Calculated properties

| Compound | Space group | System | Method | Remark | Result |
|---|---|---|---|---|---|
| Si<sub>0.5</sub>Ge<sub>0.5</sub>(100)-(2×1) surface, each dimer atom capped by one F | - | etch step (*Si)2(*SiF)GeF + F2(g) → (*Si)2GeF2 + *SiF2 (F2 breaking the Ge-Si dimer bond), initial Ge site coordination: 1 F at 1.74 Å + 3 Si at 2.40/2.41/2.46 Å, A<sub>cell</sub> = 1.22 nm² | HSE06-D3(BJ)//r2SCAN+rVV10 | not checked against measurements; one random arrangement of the alloy | energy of reaction, separated reactants to product -7.41 eV |
| monoclinic HfO2 | P21/c | P on O's site, charge 0, spin 1/2, on the O site with 3 Hf at a mean 2.08 Å, about C1 symmetry, nucleus: Hf with 6 O at 2.03 to 2.24 Å and 1 P at 2.75 Å, 2.75 Å from the atom with the most spin | DD-PBE0 on HSE06 geometries | this charge is never the stable one | Voronoi atomic spin population ρ 0.036 electrons |
| gas-phase dissociation c-C4H3F5 → C4H2F5 (SMILES FC1[CH]C(F)(F)C1(F)F) + H | - | parent molecule: 1,1,2,2,3-pentafluorocyclobutane | B2GP-PLYP-D3(BJ)//ωB97X-D3(BJ) | not checked against measurements | D_0 4.32 eV |
| polar orthorhombic (Pca21) Hf0.5Zr0.5O2 with La on 12.5% of the cation sites and compensating vacancies on 3.12% of the O sites | - | (001) film at 0% biaxial strain, one quasi-random Hf14Zr14La4O62 cell, single domain, axis 1 the long one and 3 along the polarization as counted from fluorite | PBEsol | not checked against measurements | piezoelectric tensor element e33 -0.57 C m⁻²; piezoelectric tensor element e31 -0.57 C m⁻²; piezoelectric tensor element e32 -1.44 C m⁻²; piezoelectric tensor element e15 0.07 C m⁻²; piezoelectric tensor element e24 0.63 C m⁻² |
| cubic zinc telluride (ZnTe) | F-43m, cubic | migration of the hydrogen interstitial, path: the lowest for long-range travel, charge -1 | r2SCAN | a rival form or path lies close; not checked against measurements | lowest principal component of the activation elastic dipole tensor, transition state minus the orientation average of the ground state (positive if the crystal expands) -6.0 eV; second-largest eigenvalue of the migration dipole tensor P<sub>sad</sub> − ⟨P<sub>gs</sub>⟩, ground state averaged over its orientations, positive sign for dilation -5.9 eV; highest principal value of the activation elastic dipole tensor (saddle point minus orientation-averaged ground state, positive for expansion) 9.1 eV |
| β-silicon nitride | - | carbon at an interstitial site, charge +3, spin 1/2, about Cs symmetry, nucleus: Si with 4 N at 1.70 to 1.86 Å, 2.83 Å from the atom with the most spin, mean of 2 alike | DD-PBE0 on HSE06 geometries | - | Voronoi atomic spin population ρ 0.013 electrons |
| gaseous CrO2H | - | name: hydridodioxochromium | ωB97M-V//ωB97X-D3(BJ) | not checked against measurements | AIE (cation rearranges) 7.05 eV |
| an O vacancy in a stack of amorphous HfO2 between TiN(001) electrodes | - | 4.3 Å from the electrode's outer plane at interface 1, in the amorphous HfO2, at a site bonded to 2 Hf, 8.6×10¹³ per cm² | LAK | one site in one model; only metastable here; only its sign was checked against measurements | electron Schottky barrier shift (positive if the effective work function rises) 0.03 eV |
| Al at the Σ19 (331)[1-10] symmetric tilt grain boundary in fcc Cu | - | one solute atom per 1.11 nm² | RPBE | only its sign in r2SCAN was checked against measurements | Rice-Wang ΔW<sub>sep</sub> per solute, most favorable free-surface site on either side of the fracture (< 0 embrittling) 0.05 eV |
| W_6 cluster adsorbed on Mo(110) | - | most favorable stacked or standing-up configuration | r2SCAN+rVV10 | - | shortest W-W distance in the cluster 2.42 Å; distance to the nearest surface Mo atom 2.41 Å; cluster net charge from Bader analysis -0.37 e; sum of the Hirshfeld spin moments of the cluster atoms 0.0 Bohr magnetons; cluster–substrate binding energy excluding the relaxation of the detached cluster (positive = bound) 20.91 eV |
| reaction N2* → 2 N* on N/Ti-terminated TiN(100) | - | - | r2SCAN+rVV10//rev-vdW-DF2 | the same calculation in rev-vdW-DF2 missed its lab check; a much lower path may exist | activation barrier relative to the adsorbed reactant 3.59 eV; transition-state energy relative to the gas-phase reactant 3.05 eV |
| ZnF2(110) with one added ZnF2 unit | - | reaction ZnCl* + F* → ZnFCl(g) at the added Zn atom (originally bonded to 5 F), 1.65 nm² cell | ωB97M-V//r2SCAN+rVV10 | not checked against measurements | etch product desorption energy 2.14 eV |